DFT results

formula	symmetry	case	theory	result
hafnium zirconate	No. 2	rhenium substitutional on zirconium, an ordered alloy	r²SCAN	net atomic charge of Re from Bader analysis, defect charge state +3 3.07 e; net atomic charge of Re from Bader analysis, defect charge state +2 2.83 e; net atomic charge of Re from Bader analysis, defect charge state +1 2.58 e; net atomic charge of Re from Bader analysis, defect charge state 0 2.28 e; net atomic charge of Re from Bader analysis, defect charge state -1 1.90 e; net atomic charge of Re from Bader analysis, defect charge state -2 1.56 e
zircon-type ZrSiO4	-	rhenium substitutional on zirconium	r²SCAN	net atomic charge of Re from Bader analysis, defect charge state -3 1.12 e